Calculated properties

Task: estimate the r2SCAN ΔSCF on r2SCAN+rVV10 geometries result for a Cl atom (bonded to Si, and to Si of the surface; Cl-Si 2.18 Å, Cl-surface Si 2.19 Å; one of 2 alike) of intact adsorbed Si2Cl6 on clean (0001) surface of β-Si$_3$N$_4$ (coverage = 0.67/nm2) (remark: its lab check passed, but had no case like this; the surface is metastable, as it has a lower form; partly dissociated, with a bond stretched by over 18%; at best metastable, as a reacted form is lower).
Answer: Cl 2p3/2 binding energy (referenced to the vacuum level of the adsorbate-free surface, calibrated to one measured line) 205.97 eV

Task: estimate the r2SCAN result for a C$_{i}$-O$_{i}$ pair in 4H-carborundum (overall spin moment 0 μB when the defect charge is +2, 1 μB when it is +1) (remark: such barriers missed their lab check, and real ones can be far lower).
Answer: nonradiative electron capture barrier in the Marcus approximation, charge state +2 before capture 1.28 eV, hole capture barrier E$_b$ (classical, CCD, initial charge state q = +1) 0.09 eV and non-radiative hole-capture barrier by Marcus theory, starting from charge state +1 0.09 eV

Q: What does r2SCAN+rVV10//rev-vdW-DF2 give for the elementary step Ni(CH$_2$CHCH$_2$)$_2$* + H* ⟶ Ni(CH$_2$CHCH$_2$)* + CH$_3$CHCH$_2$* on Ni-terminated δ-phase Ni$_2$Si(100) (axes b < a < c) (remark: the same calculation in rev-vdW-DF2 missed its lab check; the barrier may be far too high, as the path may not begin at the reactant's lowest pose)?
A: The activation energy E$_a$ (reference: reactants adsorbed separately) is 0.91 eV.

Task: estimate the CCSD(T)//ωB97X-D3(BJ) result for the gas-phase ion-pair formation e⁻ + GaMe2(NC4H8) → GaMe(NC4H8)⁺ + CH3⁻ + e⁻ (ligand: pyrrolidino) (remark: not checked against measurements).
Answer: E$_{th}$ (thermochemical, 0 K) 9.26 eV

Q: What does harmonic transition-state theory on rev-vdW-DF2 give for BH$_3$(ads) → BH$_2$(ads) + H(ads) on Ir(111) at a B precoverage of 21.3 nm⁻² (A = 1.03 nm²) (remark: this method missed its lab check on clean surfaces' barriers; the surface itself rearranges; the layer rearranges into a higher form than its reference, and a lower one may exist; the search may have missed a lower arrangement of the layer)?
A: The lg(k$_{fwd}$/s⁻¹) at 200 °C is 10.7, the lg(k$_{fwd}$/s⁻¹) at 300 °C is 11.2, the lg(k$_{fwd}$/s⁻¹) at 400 °C is 11.6, the log10 of the site-normalized backward rate constant in s⁻¹ at unit coverages, 300 °C is 3.7 and the log10 of the reactive sticking coefficient at 300 °C is 0.0.

Task: estimate the r2SCAN+rVV10 result for the band of the O-H stretch of OH bonded to Ta (one mode per cell) at the reacting site after the step Ta-O-H* + HfCl4 → Ta-O-HfCl3* + HCl (earlier: TaCl5 binds at O-H and loses Cl as HCl, then H2O replaces the grafted group's Cl with OH, releasing HCl (four times)) on α-cristobalite SiO$_2$(101) with a single-silanol density of 4.9 nm⁻² (simulation cell of 1.6 nm²) (remark: such values missed their lab check in r2SCAN+rVV10; the product may have lower forms).
Answer: harmonic frequency 3832 cm^-1, 0→1 transition wavenumber (Morse oscillator estimate) 3648 cm^-1 and harmonic frequency with H replaced by D 2792 cm^-1

Task: estimate the transition-state theory with Eckart tunneling on CCSD(T)//ωB97X-D3(BJ) result for the gas-phase protolysis W(OH)Cl4 + H2O → W(OH)2Cl3 + HCl (remark: the same calculation in ωB97M-V missed its lab check on rates; strong spin-orbit coupling is left out; its basis overbinds saddles with such heavy atoms, so the barrier is probably too low).
Answer: base-10 logarithm of the limiting high-pressure rate constant k$_∞$ in cm³ molecule⁻¹ s⁻¹ at 100 °C -14.4, base-10 logarithm of the limiting high-pressure rate constant k$_∞$ in cm³ molecule⁻¹ s⁻¹ at 200 °C -14.3, base-10 logarithm of the limiting high-pressure rate constant k$_∞$ in cm³ molecule⁻¹ s⁻¹ at 300 °C -14.1 and base-10 logarithm of the limiting high-pressure rate constant k$_∞$ in cm³ molecule⁻¹ s⁻¹ at 400 °C -14.0

Q: What does transition-state theory on HSE06-D3(BJ)//r2SCAN+rVV10 give for the reaction H* + H* → H2(g) (recombinative desorption) at two bonded surface atoms (Ga-H and P-H) on otherwise clean (110)-oriented GaAs surface (surface supercell of 1.35 nm²) (remark: r2SCAN+rVV10 missed its lab check on barriers; a higher saddle may lie on the way)?
A: The log₁₀ of the first-order rate constant for barrier crossing at 400 °C, in s⁻¹ is 0.6, the log₁₀ of the first-order rate constant for barrier crossing at 550 °C, in s⁻¹ is 2.9 and the log₁₀ of the first-order rate constant for barrier crossing at 700 °C, in s⁻¹ is 4.5.

Task: estimate the r2SCAN result for Cl migration by the interstitial mechanism in Nb2N (P-31m) (at rest Cl takes a site of N and pushes that atom out, at the highest saddle for diffusion in three dimensions, Cl next to 5 Nb and 3 N).
Answer: ħω of Cl (softer of two modes perpendicular to the path, fixed host) 54 meV and upper local-mode energy ħω_⊥ of chlorine transverse to the path (frozen host) 60 meV

Task: estimate the HSE06 on r2SCAN geometries result for interstitial Mo in amorphous Y$_2$O$_3$ (net charge +4, Fermi energy at midgap, cell average over ground-state sites) (remark: not checked against measurements; a learned potential made the glass; the glass settled further in some cells).
Answer: solution energy referenced to the isolated Mo atom -5.38 eV

Q: What does RPBE//rev-vdW-DF2 give for CO adsorbed on Al-terminated Ni2Al3(10-11) (remark: the same calculation in rev-vdW-DF2 missed its lab check on binding energies)?
A: The ΔG$_{ads}$ (harmonic approximation, 200 °C, 10 Pa) is 0.47 eV, the ΔG$_{ads}$ (harmonic approximation, 300 °C, 10 Pa) is 0.72 eV and the ΔG$_{ads}$ (harmonic approximation, 400 °C, 10 Pa) is 0.97 eV.

Q: What does ωB97M-V//ωB97X-D3(BJ) give for gaseous Mo(NHSiH2NHSiH2N(CH3)2)(N(CH3)2)3?
A: The singlet–triplet gap (E$_T$ − E$_S$) is 27.3 kJ mol⁻¹.